ωB97M-V/SMD//B3LYP-D4 with 12 explicit outer waters run on acid–base equilibrium [Fe(NH₂OH)(H₂O)₅]²⁺ ⇌ H⁺ + [Fe(NH₂OH)(OH)(H₂O)₄]⁺ in aqueous medium, ligand, in any protonation state: hydroxylamine (remark: this method missed its lab check; the method's mean absolute error on like measurements is 1.6 log units) finished: acid dissociation constant (pKa) at 25 °C = 10.1, standard free energy of reaction (ΔG°_r, 25 °C) = 57.8 kJ/mol
DLPNO-CCSD(T)/CBS//B3LYP-D4 plus ωB97M-V/SMD solvation with no outer waters and a literature proton hydration energy run on the aqueous equilibrium C7H6NO4⁺ ⇌ C7H5NO4 + H⁺, ligand, in any protonation state: dipicolinate (remark: the same calculation in ωB97M-V/SMD missed its lab check; the method's mean absolute error on like measurements is 3.2 log units) finished: acid dissociation constant (pKa) at 25 °C = -3.8
ωB97M-V/SMD//B3LYP-D4 with 12 explicit outer waters run on reaction [BiF(H₂O)₇]²⁺ ⇌ [BiF(OH)(H₂O)₃]⁺ + 3 H₂O + H⁺ in aqueous solution (remark: this method missed its lab check; the method's mean absolute error on like measurements is 1.6 log units) finished: acid dissociation constant (pKa) at 25 °C = 3.6, standard free energy of reaction (ΔG°_r, 25 °C) = 20.4 kJ/mol
ωB97M-V/C-PCM//B3LYP-D4 with no outer waters and a literature proton hydration energy run on the aqueous equilibrium [Fe(C2H7O7P2)(H2O)4]²⁺ + H2O ⇌ [Fe(C2H7O7P2)(OH)(H2O)4]⁺ + H⁺, ligand, in any protonation state: 1-hydroxyethane-1,1-diphosphonate (remark: the same calculation in ωB97M-V/SMD missed its lab check) finished: acid dissociation constant (pKa) at 25 °C = -6.4
ωB97M-V/SMD//B3LYP-D4 with no outer waters and a literature proton hydration energy run on acid dissociation [WO₃(H₃SiO₄)]⁻ ⇌ [WO₃(H₂SiO₄)]²⁻ + H⁺ in aqueous solution, ligand, in any protonation state: silicate (remark: this method missed its lab check; the method's mean absolute error on like measurements is 4.1 log units) finished: acid dissociation constant (pKa) at 25 °C = 12.7, standard free energy of reaction (ΔG°_r, 25 °C) = 72.7 kJ/mol
ωB97M-V/C-PCM//B3LYP-D4 with no outer waters and a literature proton hydration energy run on dissociation of [Cu(C₆H₅O₂)(H₂O)₃]⁺ into [Cu(C₆H₄O₂)(H₂O)₂], H₂O and H⁺ in water, ligand, in any protonation state: catecholate (remark: the same calculation in ωB97M-V/SMD missed its lab check; a ligand is largely a radical, so the oxidation state is only formal) finished: acid dissociation constant (pKa) at 25 °C = 1.7
r²SCAN-D4/SMD//B3LYP-D4 with no outer waters and a literature proton hydration energy run on aqueous-phase conversion of [Zn(C₂H₄NO₂)(H₂O)₄]⁺ to [Zn(C₂H₄NO₂)(OH)(H₂O)₃] with release of H⁺, ligand, in any protonation state: glycinate (remark: the same calculation in ωB97M-V/SMD missed its lab check; the method's mean absolute error on like measurements is 4.0 log units) finished: acid dissociation constant (pKa) at 25 °C = 10.6
ωB97M-V/SMD//B3LYP-D4 with 12 explicit outer waters plus a DLPNO-CCSD(T) correction found without them run on dissociation of C₄H₅O₆⁻ into H⁺ and C₄H₄O₆²⁻ in water, ligand, in any protonation state: L-tartrate (remark: the method's mean absolute error on like measurements is 1.0 log units) finished: acid dissociation constant (pKa) at 25 °C = 5.3
ωB97M-V/SMD//B3LYP-D4 with 12 explicit outer waters run on [Al(C₁₀H₁₂N₂O₈)]⁻ + H₂O = [Al(C₁₀H₁₂N₂O₈)(OH)]²⁻ + H⁺ (aqueous), ligand, in any protonation state: ethylenediaminetetraacetate (remark: this method missed its lab check; the method's mean absolute error on like measurements is 1.6 log units) finished: acid dissociation constant (pKa) at 25 °C = 6.2, standard free energy of reaction (ΔG°_r, 25 °C) = 35.5 kJ/mol
ωB97M-V/SMD//B3LYP-D4 with 12 explicit outer waters run on aqueous-phase conversion of [Fe(C₂O₄)(H₂O)₄]⁺ to [Fe(C₂O₄)(OH)(H₂O)₃] with release of H⁺, ligand, in any protonation state: oxalate (remark: this method missed its lab check; the method's mean absolute error on like measurements is 1.6 log units) finished: acid dissociation constant (pKa) at 25 °C = 0.3, standard free energy of reaction (ΔG°_r, 25 °C) = 1.9 kJ/mol
LC-ωPBE-D3(BJ)/SMD//B3LYP-D4 with no outer waters and a literature proton hydration energy run on dissociation of [Ce(NO₃)(H₂O)₈]²⁺ into [Ce(NO₃)(OH)(H₂O)₆]⁺, H₂O and H⁺ in water, ligand, in any protonation state: nitrate (remark: the same calculation in ωB97M-V/SMD missed its lab check; the method's mean absolute error on like measurements is 4.1 log units) finished: acid dissociation constant (pKa) at 25 °C = 5.9
ωB97M-V/SMD//B3LYP-D4 with 12 explicit outer waters run on reaction [Pb(C₃H₄N₂)(H₂O)₅]²⁺ ⇌ [Pb(C₃H₄N₂)(OH)(H₂O)₂]⁺ + 2 H₂O + H⁺ in aqueous solution, ligand, in any protonation state: pyrazole (remark: this method missed its lab check; the method's mean absolute error on like measurements is 1.6 log units) finished: acid dissociation constant (pKa) at 25 °C = 8.0, standard free energy of reaction (ΔG°_r, 25 °C) = 45.6 kJ/mol